DFT results

r²SCAN on HSE06 geometries run on sapphire (Al2O3), iridium at the aluminum position, charge +1, spin 1/2, about C3 symmetry, nucleus: O with 4 Al at 1.81 to 1.98 Å, 3.82 Å from the atom with the most spin, mean of 3 alike finished: quadrupolar coupling constant χ of oxygen-17 = 2.17 MHz, N↑ − N↓ in the atom's Voronoi cell = 0.003 electrons